{"compound": "TaB2", "space_group": "P6/mmm", "system": "Pt migration by the vacancy mechanism, on Ta's site, paired with a vacancy of Ta", "method": "PBEsol on r2SCAN geometries", "remark": "not checked against measurements", "solute-vacancy binding energy (positive if they attract) [eV]": 0.48}
{"compound": "reaction Si(CH3)(N(C(CH3)(NCH(CH3)2))(CH(CH3)2))* → SiN(C(CH3)(NCH(CH3)2))(CH(CH3)2)* + CH3* on Co(0001)", "method": "r2SCAN+rVV10//rev-vdW-DF2", "remark": "the same calculation in rev-vdW-DF2 missed its lab check; its magnetic state may differ from rev-vdW-DF2's", "activation barrier from the adsorbed reactant [eV]": 1.98}
{"compound": "wurtzite ZnO", "space_group": "P63mc", "system": "Tc on Zn's site, charge +2, spin 1/2, about Cs symmetry, nucleus: Zn with 4 O at 1.92 to 2.10 Å, 3.04 Å from the atom with the most spin, mean of 2 alike", "method": "DD-PBE0 on HSE06 geometries", "remark": "the ground state is unsure; the isotropic part lacks core polarization", "isotropic ⁶⁷Zn hyperfine coupling a [MHz]": 3.89, "axial ⁶⁷Zn hyperfine coupling b (A∥ = a + 2b) [MHz]": 0.25}
{"compound": "loss of one O atom from adsorbed HCOOH to the Ir(111) surface, leaving CHOH* and O*, at a CO precoverage of 7.8 per nm²", "system": "supercell area of 1.03 nm²", "method": "optB88-vdW//rev-vdW-DF2", "remark": "not checked against measurements; the layer rearranges into a higher form than its reference, and a lower one may exist", "reaction energy (each species adsorbed separately) [eV]": 0.75}
{"compound": "anatase TiO2", "space_group": "#141", "system": "Cr_Ti defect, net spin moment: 1 μB for charge +3, 2 μB for charge +2", "method": "HISS + one-dimensional multiphonon theory with HSE06 coupling", "remark": "the same atoms are lower as another defect; the spin is unsure; the host also self-traps holes; such values missed their lab check badly, and real capture can be far faster", "direct multiphonon capture cross-section at 300 K (hole capture at charge +2) [cm²]": 1.4e-18}
{"compound": "gaseous La(NH2)(NMe2)2⁺", "system": "doublet, cation of: amidobis(dimethylamido)lanthanum", "method": "ωB97X-D3(BJ)", "lowest Hirshfeld spin population on one dimethylamido ligand": 0.03, "highest Hirshfeld spin population on one dimethylamido ligand": 0.95}
{"compound": "e + Mo(CO)5(THF) → Mo(CO)5⁻ + THF (dissociative attachment, gas phase)", "system": "thf: tetrahydrofuran", "method": "ωB97M-V//ωB97X-D3(BJ)", "remark": "not checked against measurements", "thermochemical threshold energy at 0 K [eV]": -0.70}
{"compound": "cation-codoped polar orthorhombic HfO2 containing Sr (6.25% of cation sites) and W (6.25% of cation sites)", "system": "0 GPa, one Hf28Sr2W2O64 quasirandom supercell, spatially uniform +P to −P switching, cross-plane oxygen motion through Pbcm", "method": "HSE06 on r2SCAN+rVV10 geometries", "remark": "not checked against measurements", "switching barrier [meV per formula unit]": 169.8}
{"compound": "monoclinic HfO2", "system": "(Nb_Hf–F_O) defect complex, charge -1, spin 1/2, on the O site with 3 Hf at a mean 2.08 Å, about C1 symmetry, nucleus: Nb with 6 O at 2.10 to 2.28 Å and 1 F at 2.24 Å, part of the defect and with the most spin", "method": "PBEsol on HSE06 geometries", "remark": "transition-metal guests' couplings missed their lab check; this charge is never the stable one; much of the isotropic part may be the PAW potential's error; the PAW potential put a test molecule's isotropic part far off; the orbital term is left out, and may be large", "isotropic ⁹³Nb hyperfine coupling a [MHz]": -213}
{"compound": "vacuum-separated Hf0.5Zr0.5O2 (001) slab containing 4 cation planes and constructed from the non-centrosymmetric orthorhombic structure (space group Pca2_1)", "system": "polarization along the c axis, alternating Hf/Zr layers, coverage of 2 H2O per 26 Å² on each surface", "method": "PBEsol on r2SCAN+rVV10 geometries", "remark": "not checked against measurements; it may have no barrier to the lower form; sensitive to the arrangement of H; only metastable", "vacuum level at the polarization's positive face minus that at its negative face [eV]": -0.44}
{"compound": "bond-breaking attack by aqueous H2O2, whose O–O bond stays intact, on the Ti–O bond of the Ti-silicate model cluster TiF3–OSi(OH)3", "system": "plus 3 explicit H2O, etchant conc. 1 M, route beginning with attachment of the incoming group to the metal", "method": "PBE0-D3(BJ)/SMD//B3LYP-D4", "remark": "this method missed its lab check; includes the metal's uptake of water; the metal may hold too few waters; forms with a further bridge, which can be much lower, were left out", "Gibbs energy of the reactant complex relative to the separated reactants (25 °C) [kJ/mol]": -27.2, "Gibbs energy of the first transition state relative to the separated reactants (Ti-O forms, 25 °C) [kJ/mol]": -2.4, "Gibbs energy of the first intermediate relative to the separated reactants (with the bond whole and a new group other than water on the metal, 25 °C) [kJ/mol]": -23.5, "Gibbs energy of the second intermediate relative to the separated reactants (with the bond whole and a new group other than water on the metal, 25 °C) [kJ/mol]": -6.5, "Gibbs energy of the third intermediate relative to the separated reactants (with the bond whole and a new group other than water on the metal, 25 °C) [kJ/mol]": -18.8, "Gibbs energy of the fourth intermediate relative to the separated reactants (with the bond whole and a new group other than water on the metal, 25 °C) [kJ/mol]": -9.2}
{"compound": "amorphous In-Ga-O with In:Ga = 2:1", "system": "In atom (bonded to 5 O at 2.07 to 2.20 Å), defect-free, melt-quenched sample 6", "method": "HSE06 on r2SCAN geometries", "remark": "such values missed their lab check, which had only other elements; a learned potential made the glass", "quadrupole coupling C_Q of ¹¹⁵In [MHz]": 241}
{"compound": "bare Ta(110) substrate", "system": "ordered monolayer of the carboxylic acid C8H8O2 (R-COOH → RCOO* + ½ H2, R = benzyl), 4.35 × 10¹⁴ molecules/cm², 2 per cell", "method": "BEEF-vdW on rev-vdW-DF2 geometries", "remark": "not checked against measurements", "work function of the uncoated surface [eV]": 5.00}
{"compound": "TaCl* decomposition into Ta* and Cl* on the Al-terminated (110) surface of Al3Ta precovered with 2.9 I atoms per nm²", "system": "supercell area of 1.4 nm²", "method": "harmonic transition-state theory on optB88-vdW//rev-vdW-DF2", "remark": "the same calculation in rev-vdW-DF2 missed its lab check on clean surfaces' barriers; an adsorbed state may be short-lived", "log10 of the forward rate constant in s⁻¹ (200 °C)": 8.1, "log10 of the forward rate constant in s⁻¹ (300 °C)": 8.8, "log10 of the forward rate constant in s⁻¹ (400 °C)": 9.4, "log10 of the backward rate constant in s⁻¹ (300 °C, per site at unit coverages)": 10.0}
{"compound": "substrate-free GeO2 film (tetragonal rutile, P42/mnm) with (110) orientation and 6 layers of cations", "system": "dopants in the second cation layer: 2 Al for Ge and 1 O vacancy in a bare 2×1 cell of 36 Å²", "method": "r2SCAN on r2SCAN+rVV10 geometries", "remark": "the same calculation in r2SCAN+rVV10 missed its lab check", "segregation energy from the film's middle (negative if favorable) [eV per Al]": -0.155}
{"compound": "InGaZnO4 (R3m) with Y on 11.1% of the Zn sites (1.4×10²¹ cm⁻³)", "system": "crystal with Ga and Zn in separate layers, periodic array of neutral dopants, at the undoped r2SCAN lattice, no spin-orbit coupling", "method": "HSE06 on r2SCAN geometries", "remark": "not checked against measurements", "dopant scattering potential for electrons (rms matrix element times cell volume, between states 0.73 Å⁻¹ apart and 1.51 eV from the band edge) [eV Å³]": 5}
{"compound": "the aqueous cleavage of the Si-Si bond of Si(SiH3)(OH)2-SiH3 (a cluster model of silicon) by water (helped by HF)", "system": "3 further explicit waters, etchant at 1 mol/L, direct path with no adduct", "method": "LC-ωPBE-D3(BJ)/SMD//B3LYP-D4", "remark": "this method missed its lab check", "Gibbs energy of the reactant complex relative to the separated reactants (25 °C) [kJ/mol]": 19.5}
{"compound": "zinc-blende GaP", "space_group": "#216", "system": "H_i defect, total magnetization (μB): 0 for q = +1, 1 for q = 0, metastable minimum for q = 0", "method": "hybrid DFT (HSE06)", "remark": "one charge is never the lowest (negative U)", "mass-weighted displacement ΔQ between the charge states (+1/0) [amu^½ Å]": 2.29, "largest displacement of an atom between the charge states (+1/0) [Å]": 0.21}
{"compound": "CHCCH(O)CHCCH adsorbed on Rh(100)", "method": "rev-vdW-DF2", "net Bader charge on the adsorbate [e]": -1.09, "work function change on adsorption (one adsorbate per 1.16 nm²) [eV]": -0.63, "highest harmonic wavenumber of the adsorbate [cm-1]": 3028}
{"compound": "amorphous In-Ga-O with In:Ga = 1:1", "system": "Ga atom (bonded to 4 O; 3.17 Å from the defect) at an O vacancy (charge +2; the missing O was bonded to 3 Ga; nearest metals Ga at 2.0 Å, Ga at 2.2 Å, Ga at 2.3 Å, Ga at 3.2 Å and In at 3.5 Å)", "method": "HSE06 on r2SCAN geometries", "remark": "such values missed their lab check; a learned potential made the glass; the sign means little, as η is near 1", "quadrupole coupling C_Q of ⁷¹Ga [MHz]": -10.5}
{"compound": "O vacancy near the SiO2 interface on the polar faces of 4H-SiC (model 3)", "system": "4H-SiC(000-1)/a-SiO2, C face, interface 2, 5.2 Å into a-SiO2, site coordinated by 2 Si", "method": "DFT (r2SCAN)", "remark": "one site in one model; not converged with the cell's size; the same calculation in HSE06 missed its lab check", "transition level above valence band of 4H-SiC (+2/0) [eV]": 0.16}
{"compound": "hydrogen-terminated Si(111) surface", "system": "reaction SnH4(g) + H* → SnH3* + H2(g) (exchange with a surface group; the molecule's Sn atom gives one of its own H atoms to the leaving group, and takes the surface's) at a surface Si atom, cell area 1.15 nm²", "method": "r2SCAN+rVV10", "zero-point correction to the activation barrier (from the adsorbed state) [eV]": -0.10, "zero-point correction to the transition-state energy (relative to the separated reactants) [eV]": -0.08, "zero-point correction to the adsorption energy before reaction [eV]": 0.02, "zero-point correction to the reaction energy (from the separated reactants to the separated products) [eV]": -0.09}
{"compound": "gaseous Se(SiMe3)Cl", "system": "name: chloro(trimethylsilyl)selenium", "method": "binary-encounter-Bethe (BEB) theory on G0W0 levels//ωB97X-D3(BJ)", "remark": "not checked against measurements", "electron energy at the peak of the ionization cross section [eV]": 65}
{"compound": "2H-MoS2", "space_group": "P63/mmc", "system": "Cl on S's site next to O on S's site, 2H polytype, at the measured lattice, charge +1, C3v symmetry, local vibrational mode: the 2nd highest of 3, 2-fold degenerate", "method": "DFT (r2SCAN)", "share of the mode's kinetic energy (on the defect's O)": 0.88, "share of the mode's kinetic energy (on a Mo 2.05 Å from the defect's O, the highest in share of 3 such)": 0.04, "share of the mode's kinetic energy (on a Mo 2.05 Å from the defect's O, the 2nd highest in share of 3 such)": 0.04, "share of the mode's kinetic energy (on a Mo 2.05 Å from the defect's O, the 3rd highest in share of 3 such)": 0.04}